ωB97M-V//ωB97X-D3(BJ) predicts that the reaction TaO(NH$_{2}$)$_{3}$(g) → Ta(NH$_{2}$)$_{3}$(g) + O(g) (remark: not checked against measurements) has a bond dissociation energy (BDE) at 0 K of 8.29 eV. r²SCAN ΔSCF on r²SCAN+rVV10 geometries gives an F atom (bonded to B, and to Mo of the surface; one of 3 alike) of intact adsorbed BF3 on adsorbate-free Mo (110) facet (coverage 0.89 per nm²) (remark: its lab check passed, but had no case like this) a F 1s core-level binding energy (CLBE, Fermi-level reference, aligned to one measured peak) of 686.13 eV. r²SCAN+rVV10 predicts that an adsorbed platinum cluster of 5 atoms on single-layer WSe$_{2}$ (unreacted with the surface) (remark: this method missed its lab check; the flat form may be barely stable, or a saddle) has an energy of the heaped or upright form less the flat-lying form of -1.40 eV. RPBE gives Al-doped Σ3 (111)[1$\bar{1}$0] symmetric tilt grain boundary of fcc Rh (one solute atom per 0.75 nm²) (remark: only its sign in r2SCAN was checked against measurements) a Rice-Wang embrittlement energy per solute atom, signed negative for embrittlers and positive for cohesion enhancers, solute at its lowest-energy site on either fracture surface of -0.20 eV. r²SCAN predicts that decohesion between adjacent (110) planes in Cu (Fm$\bar{3}$m) (cut between atomic planes 1.26 Å apart) has an energy per unit area to pull the two half-crystals rigidly apart by 0.15 Å of 0.104 J m-2, an energy per unit area to pull the two half-crystals rigidly apart by 0.3 Å of 0.349 J m-2, an energy per unit area to pull the two half-crystals rigidly apart by 0.45 Å of 0.661 J m-2, an energy per unit area to pull the two half-crystals rigidly apart by 0.56 Å of 0.906 J m-2, an energy per unit area to pull the two half-crystals rigidly apart by 0.6 Å of 0.997 J m-2 and an energy per unit area to pull the two half-crystals rigidly apart by 0.8 Å of 1.440 J m-2. PBEsol ΔSCF on r²SCAN geometries gives a vacancy of O next to a vacancy of O in ZrSiO4 (I41/amd) (charge 0, atom: Si with 2 O at 1.69 Å, 1.5 Å from the defect) (remark: such values missed their lab check; the frozen core may make Si's shifts 10 to 20% too large) a Si 2p binding energy shift with respect to the pristine bulk of -1.59 eV. ωB97M-V/C-PCM//B3LYP-D4 with no outer waters and a literature proton hydration energy predicts that the protolytic equilibrium [WF$_{5}$(OH)] ⇌ [WOF$_{5}$]⁻ + H⁺ in aqueous medium (remark: the same calculation in ωB97M-V/SMD missed its lab check) has an ionisation constant pKa at 25 °C of -20.4. r²SCAN+rVV10 gives one rhenium atom on an unsupported 1H-phase MoS$_{2}$ monolayer with one sulfur vacancy on the upper side (at the transition state for passing through) a height above the mid-plane of the sheet of -0.23 Å, a Bader partial charge of rhenium of 0.55 e, a Hirshfeld spin moment of Re of 0.03 μB, a net spin moment of 1 μB, a shortest Re-Mo distance of 2.28 Å and a shortest Re-S distance of 2.30 Å. HSE gives an N atom (bonded to 2 Si at 1.67 to 1.74 Å and 1 Hf at 2.22 Å; 0.1 Å into the amorphous HfO2 from the SiO2/HfO2 interface nearest the channel's lower face) in a stack of HfO2/nitrided SiO2 on Si(001) (remark: one small model of the interface) a ground-state IAO charge of N of -1.17 e. r²SCAN gives an O atom (bonded to 2 In and 1 Ga; 2.67 Å from the defect) at interstitial H (charge -1; as a hydroxyl; nearest metals In at 2.4 Å, Ga at 2.5 Å, In at 2.5 Å, In at 2.7 Å and Ga at 3.0 Å) in amorphous In-Ga-O with In:Ga = 1:1 (remark: such values missed their lab check; a learned potential made the glass; metals trap two of the electrons, and in HSE06 such forms are almost never as stable as charge +1; includes a lasting rearrangement of the glass) a ¹⁷O quadrupole coupling constant (C_Q) of 4.47 MHz and an electric field gradient asymmetry parameter of 0.24. rev-vdW-DF2 predicts that NH$_{3}$ adsorbed on Ru(10$\bar{1}$5) (1.35 nm² cell) has an E$_{ads}$ per adsorbate at 0.7 nm⁻² (average, negative = bound) of -1.35 eV, an E$_{ads}$ per adsorbate at 3.0 nm⁻² (average, negative = bound) of -1.16 eV, an E$_{ads}$ per adsorbate at 4.4 nm⁻² (average, negative = bound) of -1.02 eV and an E$_{ads}$ per adsorbate at 5.9 nm⁻² (average, negative = bound) of -0.94 eV. LAK on r²SCAN geometries gives a Zn atom (bonded to 4 O; 2.54 Å from the defect) at interstitial H (charge +1; as a hydroxyl; nearest metals Zn at 2.5 Å, Zn at 2.7 Å, In at 2.7 Å, Zn at 2.7 Å and Ga at 2.8 Å) in amorphous 1:3:6 indium-gallium-zinc oxide (remark: such values missed their lab check; a learned potential made the glass; includes a lasting rearrangement of the glass) a nuclear quadrupole coupling constant C_Q of ⁶⁷Zn of 23.7 MHz. RPBE-D3//r²SCAN+rVV10 gives BuPO3H2 adsorbed on amorphous SiO2 with 4.1 OH per nm² (coverage 0.69 per nm², intact) (remark: the same calculation in r2SCAN+rVV10 missed its lab check; one small patch, and a learned potential made the glass; the surface is metastable, as it has a lower form) an electronic adsorption energy ΔE$_{ads}$, exothermic negative of -1.46 eV. r²SCAN gives a Mo-for-Ti substitution in Ti$_{5}$Si$_{3}$ (P6$_{3}$/mcm) (the lowest of the inequivalent sites) (remark: not checked against measurements) a Mo impurity formation energy, referenced to bulk Mo and bulk Ti of 0.14 eV. rev-vdW-DF2 predicts that Al(C$_{2}$H$_{5}$)$_{3}$* + IrCl(CO)$_{3}$* -> Al(C$_{2}$H$_{5}$)$_{3}$Cl* + Ir(CO)$_{3}$* on Al/Ir-terminated IrAl (110) (remark: this method missed its lab check; a bond is so stretched that an adsorbate may be little more than its pieces; the barrier may be far too high, as the path may not begin at the reactant's lowest pose; no saddle was found on the path) has a barrier along the proposed path, relative to the separately adsorbed reactants of 0.49 eV. harmonic transition-state theory on rev-vdW-DF2 predicts that the reaction N2* → 2 N* on Si-terminated CoSi2(111) precovered with 16.1 Si per nm² (1.12 nm² cell) (remark: this method missed its lab check on clean surfaces' barriers; the surface itself rearranges; the products may have a lower form, or attract) has a log10 of the reverse rate constant in s⁻¹ at 300 °C, per site at unit coverages of 2.3. ωB97X-D3(BJ) gives the homogeneous gas reaction B(CH$_{3}$)$_{3}$ + SiH$_{2}$ → CH$_{3}$B(CH$_{3}$)SiH$_{2}$CH$_{3}$ (bond insertion) a Hirshfeld partial charge on B in the reaction product of 0.11 e and a Hirshfeld partial charge on Si in the reaction product of 0.23 e. r²SCAN-D4//ωB97X-D3(BJ) gives gaseous Fe(chd)(CO)2 (name: dicarbonyl(1,3-cyclohexadiene)iron) (remark: not checked against measurements) a VDE (anion) of 2.21 eV. ωB97M-V//PBE0-D3(BJ) predicts that the gas-phase reaction Al(hfac)(CH3)2 → Al(hfac)(CH2) + CH4 (hfac: hexafluoroacetylacetonate) (remark: not checked against measurements; spin-contaminated; a ground state's spin is unsure) has an enthalpy of reaction at 298 K of 239.7 kJ/mol. HSE predicts that B on Al's site in wurtzite AlN (P63mc) (neutral) has an on-site force constant of B along the softest direction of 16.6 eV/Å², an intermediate principal on-site spring constant k$_{mid}$ of boron of 16.6 eV/Å² and an on-site force constant of B along the stiffest direction of 18.1 eV/Å². PBEsol (partly with r²SCAN force constants) + T-matrix and Boltzmann transport predicts that an As-for-O substitution in wurtzite ZnO (P6$_{3}$mc) (neutral, 1 unpaired electron, 1e20 defects/cm³, averaged over directions) (remark: the same calculation in r2SCAN missed its lab check; leaves out scattering by the defect's spin or reorientation; sensitive to a small gap between the defect's levels) has a reduction in lattice thermal conductivity at room temperature of 50 % and an excess thermal resistivity at room temperature of 21 m K/kW. r²SCAN+rVV10 gives a single Pt adatom on suspended graphene containing a divacancy with its 4 edge atoms alternately replaced by N and O (where it lands) (remark: this method missed its lab check) an absolute out-of-plane displacement from the sheet mid-plane of 1.19 Å. ωB97M-V//ωB97X-D3(BJ) predicts that the gas-phase dissociation Si(NMe2)2(OEt)⁺ → Si(NMe2)(OEt) + NMe2⁺ (remark: not checked against measurements; a ground state's spin is unsure; the ion is taken intact, though it has a lower isomer) has an energy change on dissociation at 0 K of 5.45 eV. r²SCAN predicts that a native C interstitial complexed with a Si-on-C antisite defect in 4H-SiC (4H polytype, charge 0, on the C site with 4 Si at 1.89 Å) (remark: such values missed their lab check) has a C 1s XPS binding energy shift from the pristine host (initial-state approximation, one atom 3.4 Å away from the defect center) of 0.00 eV, a C 1s XPS binding energy shift from the pristine host (initial-state approximation, one atom 3.6 Å away from the defect center) of 0.15 eV, a C 1s XPS binding energy shift from the pristine host (initial-state approximation, one atom 3.9 Å away from the defect center) of 0.35 eV and a C 1s XPS binding energy shift from the pristine host (initial-state approximation, one atom 4.2 Å away from the defect center) of 0.31 eV.